Simulation summary

PBEsol predicts that a 2D slab of ordered HfSe1.5S0.5 (uniaxially strained by -1.6% along a shortest lattice vector) has a mean electron effective mass of 0.30 electron masses.
BLYP predicts that Lu2Ge2O5 (P-3m1) has a mean electron effective mass of 0.43 electron masses.
PBE gives ZrO2 (P4_2/nmc) (biaxial ε∥ = -1.2%, (110) plane) a mean electron effective mass of 0.79 electron masses.
rev-vdW-DF2 gives GeBi3SbTe7 (P3m1) (biaxial ε∥ = -1.5%, (0001) plane) a mean electron effective mass of 0.12 electron masses.
PBE predicts that YSi2NbO8 (I-4) (+0.75% biaxial strain in the (100) plane) (remark: doubtful: the k-points may have missed a band edge, or a crossing of bands) has a mean electron effective mass of 4.45 electron masses.
PBE+D3(BJ) gives InGaAlN3 (P3m1) a mean electron effective mass of 0.27 electron masses.
LDA gives orthorhombic SrZrO3 (Pnma) (uniaxial strain ε = -1% along [010]) a mean electron effective mass of 0.65 electron masses.
LDA gives Ga4I7 (R-3m) a mean electron effective mass of 0.35 electron masses.